Simulation summary

We ran rev-vdW-DF2 on the reaction Mo((CH3)3CN)2Cl2* → Mo((CH3)3CN)Cl2* + (CH3)3CN* on Mo(110) (remark: this method puts whole depositions too far uphill; a bond is so stretched that an adsorbate may be little more than its pieces) and found that its energy change of the surface reaction, each species adsorbed on its own is -0.49 eV.
We ran PBEsol (partly with r²SCAN force constants) + T-matrix and Boltzmann transport on a phosphorus substitutional on aluminum (P_Al) in α-Al2O3 (charge +2, no free-carrier scattering, 1e20 defects/cm³) (remark: the same calculation in r2SCAN missed its lab check on dopants that give free carriers; the defect's scattering is probably a little low) and found that its mean defect scattering rate of 2 THz phonons is 0.18 ns⁻¹, its mean defect scattering rate of 3 THz phonons is 1.1 ns⁻¹, its mean defect scattering rate of 4 THz phonons is 4.3 ns⁻¹, its mean defect scattering rate of 6 THz phonons is 68 ns⁻¹, its mean defect scattering rate of 8 THz phonons is 97 ns⁻¹ and its mean defect scattering rate of 12 THz phonons is 130 ns⁻¹.